| Crystal | Space group | Functional | Remark | Highest Γ-point phonon frequency [cm^-1] |
|---|---|---|---|---|
| monoclinic Sr4CdHgP2As2 | No. 6 | r²SCAN | without LO-TO splitting | 324 |
| rhombohedral Cd3ZnSTe3 | No. 160 | MACE-MPA-0 (machine-learned potential) | without LO-TO splitting | 249 |